Computed values

Ga<sub>8</sub>InZn<sub>6</sub> [R-3], neutral gallium-site vacancy (V<sub>Ga</sub>) (next to 6 Ga, 1 In and 3 Zn), 30-atom supercell, referenced to the pure elements by DFT-PBEsol -> formation enthalpy 0.2 eV
ZnNi<sub>4</sub>Sc [F-43m], neutral antisite zinc on the nickel sublattice (Zn<sub>Ni</sub>), 24-atom supercell, referenced to the pure elements by mBEEF (remark: doubtful: it includes the strain energy of another functional's geometry) -> formation enthalpy 0.2 eV
FeGe<sub>2</sub> (iron digermanide) [P4<sub>2</sub>/mnm], neutral carbon interstitial (C<sub>i</sub>), 24-atom supercell, Ge-rich conditions by DFT (LDA) -> formation enthalpy 3.0 eV
Ir<sub>8</sub>ZrY<sub>3</sub> [Cm], neutral yttrium-site vacancy (V<sub>Y</sub>) (next to 12 Ir, 1 Y and 3 Zr), 36-atom supercell, referenced to the pure elements by DFT-HSE06 (remark: doubtful: it includes the strain energy of another functional's geometry) -> formation enthalpy 3.6 eV
Ni<sub>5</sub>Pd<sub>2</sub>Fe [Pbam], neutral antisite iron on the nickel sublattice (Fe<sub>Ni</sub>) (site 3 of 3), 32-atom supercell, referenced to the pure elements by DFT-r2SCAN -> formation enthalpy -0.1 eV
Ga<sub>2</sub>NbZr<sub>3</sub>C<sub>2</sub> [P3m1], neutral gallium-site vacancy (V<sub>Ga</sub>) (next to 6 Ga, 3 Nb and 3 Zr), 32-atom supercell, referenced to the pure elements by DFT-r2SCAN -> formation enthalpy 2.8 eV
Zn<sub>5</sub>AuY<sub>2</sub> [P2<sub>1</sub>/m], neutral antisite yttrium on the gold sublattice (Y<sub>Au</sub>), 32-atom supercell, referenced to the pure elements by BLYP (remark: doubtful: it includes the strain energy of another functional's geometry) -> formation enthalpy 3.0 eV
CuLa<sub>3</sub>N<sub>3</sub> [P4/mmm], neutral lanthanum-site vacancy (V<sub>La</sub>) (6-fold site), 28-atom supercell, referenced to the pure elements by DFT-HSE06 (remark: doubtful: it includes the strain energy of another functional's geometry) -> formation enthalpy 4.8 eV
Na2AcBiSe4 [P2/m], neutral O interstitial, 32-atom cell, from the pure elements by DFT-HSE06 (remark: doubtful: it includes the strain energy of another functional's geometry) -> formation enthalpy -0.9 eV
Ba8Sb5Te [I-4], neutral Ba vacancy (site 1 of 2), 28-atom cell, from the pure elements by DFT-HSE06 (remark: doubtful: it includes the strain energy of another functional's geometry) -> formation enthalpy 4.1 eV
La4Zn3Bi8 [Fmm2], neutral O interstitial, 30-atom cell, from the pure elements by MACE-MPA-0 (machine-learned potential) -> formation enthalpy -3.0 eV
Al<sub>7</sub>As<sub>5</sub>Sb<sub>2</sub> [Cm], neutral arsenic-site vacancy (V<sub>As</sub>) (site 3 of 3), 28-atom supercell, referenced to the pure elements by DFT-r2SCAN -> formation enthalpy 4.2 eV
Ni<sub>3</sub>RhLa<sub>2</sub>Si<sub>4</sub> [P-4m2], neutral lanthanum self-interstitial (La<sub>i</sub>), 30-atom supercell, referenced to the pure elements by r2SCAN+rVV10 -> formation enthalpy 5.0 eV
Cs<sub>2</sub>AgFeCl<sub>6</sub> (caesium silver iron chloride) [Fm-3m], neutral chlorine-site vacancy (V<sub>Cl</sub>), 40-atom supercell, referenced to the pure elements by MACE-MPA-0 (machine-learned potential) (remark: not the ground state) -> formation enthalpy 1.0 eV
Pb5SnTe6 [P2/m], neutral Pb-on-Te antisite (site 4 of 4), 24-atom cell, from the pure elements by DFT-HSE06 (remark: doubtful: it includes the strain energy of another functional's geometry) -> formation enthalpy 2.6 eV
GaZn<sub>2</sub>Ir<sub>4</sub>Ti [P4/mmm], neutral titanium-site vacancy (V<sub>Ti</sub>), 32-atom supercell, referenced to the pure elements by DFT-r2SCAN -> formation enthalpy 5.4 eV
Nb<sub>9</sub>Ta<sub>7</sub> [Pm-3m], neutral niobium-site vacancy (V<sub>Nb</sub>) (next to 1 Nb and 7 Ta), 32-atom supercell, Nb-rich conditions by DFT-PBEsol -> formation enthalpy 3.1 eV
Pb<sub>3</sub>Mg<sub>2</sub>S<sub>5</sub> [C2/m], neutral antisite sulfur on the lead sublattice (S<sub>Pb</sub>) (site 2 of 2), 40-atom supercell, referenced to the pure elements by DFT-r2SCAN -> formation enthalpy 2.4 eV
Al<sub>5</sub>GaAs<sub>2</sub>Sb<sub>4</sub> [P3m1], neutral antisite arsenic on the antimony sublattice (As<sub>Sb</sub>) (site 4 of 4), 48-atom supercell, referenced to the pure elements by DFT (LDA) (remark: doubtful: it includes the strain energy of another functional's geometry) -> formation enthalpy -0.5 eV
Ge<sub>6</sub>SSe<sub>4</sub>Te [P3m1], neutral tellurium-site vacancy (V<sub>Te</sub>), 48-atom supercell, referenced to the pure elements by DFT (LDA) (remark: doubtful: it includes the strain energy of another functional's geometry) -> formation enthalpy 2.8 eV
Ir<sub>2</sub>Ba [P4<sub>3</sub>32], neutral oxygen interstitial (O<sub>i</sub>), 24-atom supercell, Ir-rich conditions by DFT-PBEsol -> formation enthalpy -1.9 eV
ZnPt<sub>2</sub>MgBa [I-4m2], neutral magnesium-site vacancy (V<sub>Mg</sub>), 25-atom supercell, referenced to the pure elements by PET-MAD-S 1.6 (machine-learned potential) -> formation enthalpy 2.0 eV
Al<sub>3</sub>PtRhRu [Amm2], neutral aluminum-site vacancy (V<sub>Al</sub>) (next to 6 Al, 2 Pt, 2 Rh and 4 Ru), 24-atom supercell, referenced to the pure elements by DFT-HSE06 (remark: doubtful: it includes the strain energy of another functional's geometry) -> formation enthalpy 3.5 eV
Ag4SnBi [F-43m], neutral Sn vacancy, 24-atom cell, from the pure elements by DFT-r2SCAN -> formation enthalpy 0.2 eV